crystal, symmetry, method, remark, electron band mass [m_0]
LiRbBr2, Immm, r2SCAN, -, 0.39
SrKP, F-43m, TASK, -, 0.86
KRb4H5, R-3m, BEEF-vdW, doubtful, 0.52
Zn3Se2Te, P3m1, sX-LDA, -, 0.13